First-principles data

BaGdO2 in C2/m by PBEsol → net magnetization 1.72 μB per atom
Sr3TaGa2O9 in P-3m1, substitutional Ge on the Ga site, 1 in 4 by PBEsol → density of states N(E) averaged over approximately EF ± 0.4 eV 0.331 states/eV per atom
Ti3MoCo2Si3 in Amm2 by r2SCAN → calculated E_gap 0.00 eV
FrNa2Bi in Pmmn by PBEsol → bulk modulus K 12 GPa